DFT results

amorphous ternary oxide containing indium and gallium in a mole ratio of 1 to 1, O atom (bonded to 1 In and 2 Ga; 2.65 Å from the defect) at an O vacancy holding one H (charge -1; as H on metal; the missing O was bonded to 3 In and 1 Ga; nearest metals In at 1.6 Å, Ga at 1.7 Å, In at 2.4 Å, In at 2.4 Å and Ga at 3.6 Å) by DFT-r2SCAN (remark: such values missed their lab check; a learned potential made the glass; metals trap two of the electrons, and in HSE06 such forms are almost never as stable as charge +1) → ¹⁷O quadrupole coupling C_Q (eQV_zz/h) 5.02 MHz, quadrupolar asymmetry 0.71
Al(CH<sub>3</sub>O)I<sub>2</sub>* → AlI<sub>2</sub>* + CH<sub>3</sub>O* step on Al-terminated D0₂₃ ZrAl<sub>3</sub>(110) by rev-vdW-DF2 → stretched Al-O bond length in the TS geometry (bond breaking) 2.65 Å, magnitude of the imaginary frequency at the transition state in the rigid-slab approximation 185 cm^-1, Bader charge on the adsorbate in the transition state (net) -1.46 e, ZPVE correction to the forward barrier height -0.03 eV
fluorinated (-111)-oriented surface of monoclinic-phase HfO<sub>2</sub> with fluorine at 18.3 atoms per square nanometre, one impact of a neutral 25 eV F atom, incident along the normal, aimed at a point 0.1 Å from the highest Hf atom, on a line that passes 0.54 Å from F 1.8 Å above the top and 0.10 Å from Hf at the top, slab at 0 K, depths below the host's highest atom, negative above it by r2SCAN molecular dynamics (remark: one trajectory, not a mean) → potential energy gain after 0.6 fs -0.02 eV, potential energy gain after 4.5 fs -0.07 eV, potential energy gain after 8.5 fs 1.01 eV, potential energy gain after 12.9 fs 9.30 eV, potential energy gain after 14.4 fs 10.65 eV, potential energy gain after 19.7 fs 1.25 eV
HfZrO4 (Pc), Ta on Hf's site next to interstitial H, net spin 0 μB at charge 0 and 1 μB at charge -1, in a metastable form at charge -1 by DFT-r2SCAN (remark: from an extrapolated curve; such barriers missed their lab check, and real ones can be far lower) → E<sub>b</sub>,n (classical, CC diagram, q = 0 before capture) 0.03 eV, Marcus barrier for electron capture in charge state 0 0.04 eV
MgO (Fm-3m), Na on Mg's site next to interstitial H, charge 0, Cs symmetry, local vibrational mode: the 3rd highest of 3, a bend or wag of H across its bond to O by DFT-r2SCAN → vibrational frequency in the harmonic approximation 906 cm^-1
alpha-Al2O3 (R-3c), Mg on Al's site next to a vacancy of O, net spin 0 μB at charge +1 and 1 μB at charge 0 by HISS (remark: this method missed its lab check) → transition level ε(0/+) measured from the VBM 4.63 eV, transition level ε(0/+) measured down from the CBM 4.82 eV
β-Si<sub>3</sub>N<sub>4</sub>(0001) terminated with 6.0 NH<sub>2</sub> and 6.0 NH groups per nm², reaction Al-N-H* + BCl3 → Al-N-BCl2* + HCl (next cycle's ligand exchange; following N-H* + AlMe3 → N-AlMe2* + CH4 and then N-AlMe2* + NH3 → N-AlMe(NH2)* + CH4 and then N-AlMe(NH2)* + NH3 → N-Al(NH2)2* + CH4; the grafted Al is bonded to one N and two NH2 of the surface), 1.50 nm² cell by r2SCAN+rVV10 (remark: so low a frequency is only rough) → lower limit for the imaginary reaction-coordinate frequency of the activated complex 159 cm^-1
NH<sub>3</sub>* dissociation to NH<sub>2</sub>* + H* on C<sub>6</sub>H<sub>6</sub>/Mo(321) with 1.2 C<sub>6</sub>H<sub>6</sub> species/nm², 1.67 nm² cell by r2SCAN+rVV10//rev-vdW-DF2 (remark: the same calculation in rev-vdW-DF2 missed its lab check on clean surfaces' barriers) → transition-state energy relative to the adsorbed reactant 0.56 eV, activation energy of the reverse reaction from the separately adsorbed products 2.15 eV
YMg<sub>2</sub>Cu<sub>9</sub> (P6<sub>3</sub>/mmc), r2SCAN structure by r2SCAN + spin-orbit coupling + Boltzmann transport with a constant relaxation time (remark: the same calculation in r2SCAN missed its lab check on Hall coefficients for a constant mean free path; so anisotropic that a polycrystal's value can lie far from the mean) → low-field ordinary Hall constant at 295 K for a field applied along the a direction (positive if hole-like) 2.62 ×10⁻¹⁰ m³/C, normal Hall coefficient at 295 K in a weak magnetic field parallel to c (negative for n-type conduction) -1.67 ×10⁻¹⁰ m³/C, direction-averaged initial slope dρ_H/dB of the ordinary Hall resistivity at 295 K (negative if electron-like) 1.19 ×10⁻¹⁰ m³/C
β-ZrF4(-111), reaction ZrI3* + F* + SiI4(g) → ZrI4* + SiFI3(g) at a top Zr atom (originally bonded to 6 F), 1.80 nm² cell by rev-vdW-DF2//r2SCAN+rVV10 (remark: not checked against measurements) → ΔE<sub>rxn</sub> for the ligand-uptake step 0.51 eV
GaP (gallium monophosphide), pair made of silicon replacing gallium and nitrogen replacing phosphorus, in its lowest form at each charge by DFT-HSE06 (remark: not checked against measurements) → lowest eigenvalue of the elastic dipole tensor in charge state 0 (positive for lattice expansion) -13.6 eV, second-largest principal component of the elastic dipole tensor for charge state 0 (positive if the defect expands the lattice) -13.3 eV, largest principal value of the elastic dipole tensor in charge state 0 (positive for lattice expansion) -13.3 eV
amorphous In-Ga-Zn oxide (In:Ga:Zn = 3:2:1), Zn atom (bonded to 4 O; 3.82 Å from the defect) at an O vacancy (charge 0; the missing O was bonded to 1 In, 1 Ga and 1 Zn; nearest metals Zn at 1.5 Å, Ga at 1.7 Å, In at 2.5 Å, In at 3.1 Å and Ga at 3.4 Å) by LAK on r2SCAN geometries (remark: such values missed their lab check; a learned potential made the glass) → ⁶⁷Zn NMR quadrupolar coupling parameter C_Q -23.1 MHz
non-crystalline SiO<sub>2</sub> with 4.1 surface OH per nm², reaction O-H* + O-B(OH)2* → (O)2B(OH)* + H2O (condensation; following O-H* + BCl3 → O-BCl2* + HCl and then O-BCl2* + H2O → O-BCl(OH)* + HCl and then O-BCl(OH)* + H2O → O-B(OH)2* + HCl; the grafted B is bonded to one O of the surface), 1.45 nm² cell by ωB97M-V//r2SCAN+rVV10 (remark: not checked against measurements; one patch of a glass that a learned potential made) → ΔE<sub>rxn</sub> (separated products) 0.29 eV, reaction energy to the separated products at the best site found 0.14 eV, energy of reaction to the adsorbed products (desorption not included) -0.13 eV, energy required to desorb the gaseous product 0.43 eV
adsorbed SiHCl<sub>2</sub> on tetragonal MoSi<sub>2</sub>(112) (Si termination, 5.6 I/nm² preadsorbed), 1.24 nm² cell by optB88-vdW//rev-vdW-DF2 (remark: the same calculation in rev-vdW-DF2 missed its lab check on clean surfaces; the surface itself rearranges; the layer rearranges into a higher form than its reference, and a lower one may exist; an adsorbed state may be short-lived; the search may have missed a lower arrangement of the layer) → coverage-induced change in adsorption energy from the clean surface (positive if weaker) 1.10 eV
Si<sub>0.5</sub>Ge<sub>0.5</sub>(100) in which the dimer Si carries OH and the dimer Ge carries H, alternating sides along the row, band of the O-H stretch of OH bonded to Si (3 modes per cell) at the reacting site before the step O-H* + MoO2Cl2 → O-MoO2Cl* + HCl, 1.2 nm² cell by rev-vdW-DF2 (remark: not checked against measurements; one random arrangement of the alloy) → integrated IR absorption intensity per cell, polarised along the surface normal 38 km/mol
GaAs (gallium monoarsenide), gold replacing gallium, net spin 2 μB at charge 0 and 1 μB at charge -1 by DD-r2SCAN (remark: the spin is unsure; such values missed their lab check) → lattice relaxation energy in charge state 0, starting from the relaxed structure of charge state -1 0.10 eV, dimensionless Huang–Rhys coupling constant S for the defect relaxing in charge state 0 from its charge -1 geometry 8.4, effective vibrational quantum ħΩ at charge 0 along the generalized coordinate Q between charge states 0 and -1 11 meV, lattice relaxation energy in charge state -1, starting from the relaxed structure of charge state 0 0.11 eV, dimensionless Huang–Rhys coupling constant S for the defect relaxing in charge state -1 from its charge 0 geometry 8.7, effective vibrational quantum ħΩ at charge -1 along the generalized coordinate Q between charge states 0 and -1 11 meV
gas-phase dissociative electron attachment e⁻ + Pt(CO)2(PMe3) → Pt(CO)2⁻ + PMe3 by B2GP-PLYP-D3(BJ)//ωB97X-D3(BJ) (remark: not checked against measurements) → 0 K thermochemical limit for the reaction 0.68 eV
adsorbed SiF<sub>3</sub>CH<sub>3</sub> splitting into adsorbed CH<sub>3</sub> and SiF<sub>3</sub> on the C54-TiSi<sub>2</sub>(131) slab (Si/Ti-terminated, axes a < b < c) by harmonic transition-state theory on rev-vdW-DF2 (remark: this method missed its lab check on barriers; DFT didn't follow the whole path) → log10(k<sub>f</sub>/s⁻¹) at 200 °C 1.0, log10(k<sub>f</sub>/s⁻¹) at 300 °C 2.8, log10(k<sub>f</sub>/s⁻¹) at 400 °C 4.1, log10 of the reverse rate constant in s⁻¹ at 300 °C, per site at unit coverages 0.7, log10 of the reactive uptake coefficient per gas-surface collision at T = 300 °C -6.7
B1-phase AlN with B occupying 4.17% and La occupying 4.17% of cation sites, stress-free, one quasi-random Al44B2La2N48 cell by r2SCAN+rVV10 → effective coordination number of aluminum 5.5, mean bond distance of Al to its bonded neighbours 2.023 Å, effective coordination number of lanthanum 5.9, mean bond distance of La to its bonded neighbours 2.327 Å, effective coordination number of boron 3.0, mean bond distance of B to its bonded neighbours 1.496 Å
calcium-doped Hf<sub>0.25</sub>Zr<sub>0.75</sub>O<sub>2</sub> in the polar Pca2_1 phase, Ca on 6.25% of cation sites with compensating V_O on 3.12% of O sites, stress-free, one quasi-random Zr23Hf7Ca2O62 cell by DFT-HSE06 (remark: not checked against measurements) → mean optical dielectric constant 4.49
one Co atom in Ru(10-10) (substitutional site, top surface layer) by rev-vdW-DF2 (remark: this method missed its lab check on pure metals; its moment differs between functionals, so its structure may too) → formation energy of substitutional Co with respect to elemental solid Ru and ferromagnetic bulk Co -0.11 eV
amorphous In-Ga-Zn oxide (In:Ga:Zn = 2:3:1), Ga atom (bonded to 4 O at 1.82 to 1.97 Å), defect-free, quenched sample 6 by HSE06 on r2SCAN geometries (remark: such values missed their lab check; a learned potential made the glass) → nuclear quadrupole coupling constant C_Q of ⁷¹Ga 27.7 MHz
a shorted capacitor of polar (Pca21) Hf0.5Zr0.5O2 (001) between W(110) electrodes, 8 cation planes thick, ordered alloy, bcc W strained to fit the film, abrupt single-domain model, polarization counted from cubic fluorite, with Ti in place of all the outermost cations at its top interface, polarized away from the top interface by RPBE on r2SCAN+rVV10 geometries (remark: not checked against measurements) → normal component of the electric field within the film (negative if directed against the polarisation) 1.3 MV/cm
the product complex of the gas-phase ligand exchange Sn(N(CH3)2)4 + Zn(C2H5)2 → Sn(N(CH3)2)3(C2H5) + Zn(N(CH3)2)(C2H5), singlet by r2SCAN-D4//ωB97X-D3(BJ) (remark: not checked against measurements) → ΔH_298 with respect to the isolated reactants -111.6 kJ/mol